Q: What does DFT (PBEsol) give for La3NOS2 in C2/m, No. 12?
A: The K0 is 67 GPa.

Q: What does DFT (PBEsol) give for intermetallic Ba2Mn2AlIn5 in I4/mmm, No. 139 (remark: not the ground state)?
A: The K0 is 55 GPa.

Q: What does SevenNet-0 (machine-learned potential) give for LaBS3 in P2_1/m, No. 11?
A: The K0 is 37 GPa.

Task: estimate the DFT (PBEsol) result for LaCu2GaGe in P4/nmm.
Answer: K0 104 GPa

Q: What does EAM (force field) give for intermetallic Fe3Co3Ni2 in R-3m, No. 166?
A: The K0 is 154 GPa.

Task: estimate the MEAM (force field) result for intermetallic Co3Cu in P4/mmm, No. 123.
Answer: K0 186 GPa

Q: What does r2SCAN+rVV10 give for WHfTe3S in Cm?
A: The K0 is 32 GPa.

Task: estimate the DFT (PBEsol) result for intermetallic Li3MnPt4Sn4 in P-43m, No. 215 (remark: not the ground state).
Answer: K0 94 GPa

Q: What does DFT (PBEsol) give for the titanium platinum nickel germanide Ti3Pt2NiGe3 in P3m1, No. 156?
A: The K0 is 163 GPa.

Q: What does r2SCAN meta-GGA give for Mg2Cd2HgSeTe4 in C2?
A: The K0 is 41 GPa.

Q: What does DFT (PBEsol) give for Ag2HgSnS2Se2 in Fmm2, No. 42?
A: The K0 is 57 GPa.

Task: estimate the DFT (PBEsol) result for the barium strontium sulfide BaSr3S4 in P4/mmm, No. 123.
Answer: K0 51 GPa

Q: What does PET-OMat-S+D3(BJ) (machine-learned potential) give for HfZrTiS3Se3 in R3, No. 146?
A: The K0 is 41 GPa.

Task: estimate the r2SCAN meta-GGA result for intermetallic Zr2VCoCu2 in C2/m, No. 12.
Answer: K0 156 GPa

Q: What does EAM (force field) give for Fe6CoNi3 in P4mm?
A: The K0 is 133 GPa.

Task: estimate the PET-OMat-S+D3(BJ) (machine-learned potential) result for C14N2H6SeS in P1, No. 1.
Answer: K0 35 GPa

Q: What does DFT (PBEsol) give for PtAgCu2 in R-3m?
A: The K0 is 177 GPa.

Q: What does SevenNet-0 (machine-learned potential) give for NbW3Co3NiGe4 in Pm, No. 6?
A: The K0 is 209 GPa.

Q: What does DFT (PBEsol) give for the indium aluminum nitride In6AlN7 in R3m, No. 160?
A: The K0 is 142 GPa.

Task: estimate the r2SCAN meta-GGA result for Fe2Rh8PtAuGa4 in I4/mmm, No. 139 (remark: doubtful: it relaxed to a cell whose proportions differ from the given one's by over 8%).
Answer: K0 215 GPa

Q: What does MACE-MPA-0 (machine-learned potential) give for intermetallic V2Pt3 in I4/mmm, No. 139?
A: The K0 is 235 GPa.

Task: estimate the PET-OMAD-S (machine-learned potential) result for intermetallic Rh2PtIn in I4/mmm, No. 139.
Answer: K0 232 GPa

Task: estimate the DFT (PBEsol) result for MgBeSe2 in Cm.
Answer: K0 61 GPa

Q: What does PET-OMAD-S (machine-learned potential) give for AlVO4 in Fd-3m?
A: The K0 is 206 GPa.